Computed values

We ran HSE06 on r2SCAN geometries on a Zn atom (bonded to 4 O at 1.92 to 2.07 Å) in amorphous InGaZnO4 (defect-free, quenched sample 3) (remark: such values missed their lab check; a learned potential made the glass) and found that its ⁶⁷Zn quadrupole coupling C_Q (eQV_zz/h) is -15.3 MHz.